| crystal | space group | case | functional | density [g/cm³] | volume change from the perfect crystal with as many sites (uncertain by 0.5 points or more) [%] |
|---|---|---|---|---|---|
| Rh | Fm-3m | random substitution of rhodium by silicon, 2.9 per 100 lattice sites | PBEsol | 12.5 | -0.3 |